Computed values

| crystal | case | method | remark | result |
|---|---|---|---|---|
| α-cristobalite SiO2(101) surface with 4.9 single silanol groups per nm² | band of the antisymmetric C-H stretch of CH3 bonded to N (the higher in wavenumber of 2 such; 3 modes per cell) at the reacting site after the step O-SiMe3* + ZrCp(NMe2)3 → O-Zr(C5H5)(NMe2)2* + SiMe3(NMe2) (earlier: SiMe3(NMe2) binds at O-H and loses NMe2 as HNMe2), in-plane cell area of 1.6 nm² | rev-vdW-DF2 | not checked against measurements; the product may have lower forms | IIR per cell (E ⊥ surface) 4.9 km/mol |
| a-InGaZnO4 (6.9 OH/nm²) | band of the Ga-O stretch of OH bonded to Ga (the lower in wavenumber of 2 such; one mode per cell) at the reacting site before the step O-H* + O-AlMe2* → (O)2AlMe* + CH4 (earlier: AlMe3 monomer binds at O-H and loses Me as CH4), in-plane cell area of 1.2 nm² | DFT-PBEsol | not checked against measurements; one small patch, and a learned potential made the glass; rough, from few k-points | in-plane IR intensity per cell (x + y) 140 km/mol |
| Si0.5Ge0.5(100)-(2×1), with one H on each dimer atom | band of the antisymmetric C-H stretch of CH3 bonded to C (6 modes per cell) at the reacting site after the step Si-H* + Hf(NEtMe)4 → Si-Hf(NEtMe)3* + HNEtMe, 1.2 nm² cell | rev-vdW-DF2 | not checked against measurements; one random arrangement of the alloy; the product may have lower forms | IIR per cell (E ⊥ surface) 31 km/mol |
| otherwise H-passivated (110) surface of Si | band of the Si-H stretch of SiH bonded to Ge and two Si (one mode per cell) at the reacting site after the step SiHCl3(g) → SiHCl2* + Cl* (at two bonded surface atoms (bare Ge and bare Ge)), in-plane cell area of 1.3 nm² | rev-vdW-DF2 | not checked against measurements; the product may have lower forms | IIR per cell (E ⊥ surface) 3.2 km/mol |